First-principles data

We ran r²SCAN+rVV10 on NaZnBi (F-43m) and found that its bulk modulus K is 40 GPa.

We ran DFT (r2SCAN) on MoTaO4 (#13) and found that its density is 8.22 g/cm^3 and its energy of cohesion is 6.65 eV atom⁻¹.

We ran r²SCAN+rVV10 on Sn4Zn3Ir2Sc4 (#215) and found that its heat of formation is -0.53 eV atom⁻¹.

When the (112) surface of UTi (Pmma) is calculated with DFT (PBEsol), the specific surface energy is 2.20 J m-2.

When HfSr3O5 (#62) is calculated with DFT (r2SCAN), the calculated energy gap is 4.25 eV.

When SnCa3O4 (#2) is calculated with DFT (r2SCAN), the atomic volume is 15.2 Å3/atom.

When Ni3Ti2As4 (#6) is calculated with r²SCAN+rVV10, the heat of formation is -0.64 eV atom⁻¹.

We ran r²SCAN+U on Ni3HgMg2O6 (#166) and found that its largest atomic magnetic moment is 1.70 μB, its magnetisation μ0M is 0.00 T and its FM stabilisation energy against the most favourable competing order is -4 meV per magnetic atom.